At the PBEsol level, the (010) surface of Ni2GeSi in Pmc21 (11.2 Å film) shows a workfunction of 4.48 eV.

At the PET-OMAD-S (machine-learned potential) level, AlGaPAs in Pm shows a volume of 21.5 Å^3/atom.

According to MACE-MPA-0 (machine-learned potential), TaNbCN in P3m1 (remark: without LO-TO splitting) has a top zone-centre optical mode of 481 cm⁻¹.

At the PET-MAD-S 1.6 (machine-learned potential) level, a neutral vacancy on the germanium sublattice in TaGe$_2$ in P3$_2$12 (Ta-rich environment, 27 atoms per supercell) shows a formation energy of 0.55 eV.

At the PBEsol+D3(BJ) level, a silicon atom occupying an arsenic lattice site in B$_3$BiAsSb in P3m1 (1 out of 4) shows a calculated largest eigenvalue gap in the neighborhood of the Fermi level of 0.472 eV and a calculated gap between the highest occupied and lowest unoccupied levels of 0.000 eV.

At the PET-OMAD-S (machine-learned potential) level, ZnAgZr$_4$ in Cmmm shows a transverse elastic wave velocity in the polycrystal of 1.867 km s⁻¹ and a Debye temperature from elastic constants of 230.5 K.

At the PBEsol level, a tantalum atom occupying a hafnium lattice site (site 2 of 2) in Hf$_3$WSi$_8$ in Amm2 (1 out of 12) (remark: doubtful: the cells may differ in a second way, such as a distortion that only some of them made, so their differences needn't come from the stated change) shows a density of states within about 0.4 eV of the Fermi energy of 0.377 states/eV per atom.

According to LDA, a fluorine atom occupying an oxygen lattice site (site 1 of 6) in La$_3$YO$_6$ in Pm (F doping level: 16.7%) (remark: doubtful: the moment doesn't fit the electron count, so bands are partly filled on this k-mesh) has a calculated largest eigenvalue gap in the neighborhood of the Fermi level of 3.407 eV and a calculated gap between the highest occupied and lowest unoccupied levels of 0.000 eV.

At the optB86b-vdW level, a (10-10)-oriented surface of ordered Sn$_{0.5}$Ge$_{0.5}$ in P-3m1 (11.3 Å slab, dangling bonds saturated with H) shows a workfunction of 4.54 eV.

At the GFN1-xTB (tight binding) level, SiGe$_2$C$_2$ in Cm (remark: doubtful: the cell and its end members may not have kept one structure) shows a ΔE$_{mix}$ vs. Cm Si$_3$C$_2$ and Cm Ge$_3$C$_2$ of 189.3 meV atom⁻¹.

According to r²SCAN, a neutral mercury-on-cadmium antisite defect in CdHgSeTe in P3m1 (36-atom supercell) has a calculated gap between the highest occupied and lowest unoccupied levels of 0.000 eV.

According to r²SCAN, P substituting for O in K2NiO2 in I4/mmm (under -1% of biaxial strain in the (001) plane, 1 in 10) (remark: doubtful) has a calculated largest eigenvalue gap in the neighborhood of the Fermi level of 0.745 eV.

According to revPBE, Na2MnCl4 in Pbam (remark: doubtful: it includes the strain energy of another functional's geometry) has a heat of formation of -1.49 eV per atom.

At the r²SCAN level, a (11-20)-oriented surface of Na$_2$MnN$_2$ in P-3m1 (d$_{slab}$ = 8.9 Å) shows a total magnetic moment per atom of 0.46 Bohr magnetons per atom.

According to r²SCAN, a (100)-oriented surface of ordered Ge$_{0.8}$Si$_{0.2}$ in C2/m (17.1 Å slab, dangling bonds saturated with H) (remark: doubtful: the cell's symmetry or starting geometry may have kept it from a lower structure) has a VBM depth below vacuum of 4.55 eV.

According to PBE, a (10-10)-oriented surface of MoN in P6$_3$/mmc (d$_{slab}$ = 12.4 Å) has a workfunction of 4.76 eV. In the lab, MoN (phase not stated) shows a work function of 5.33 eV (capacitor top electrode material).